DFT results

RbLi2H3 (space group Immm); r2SCAN meta-GGA; formation energy: -0.37 eV/atom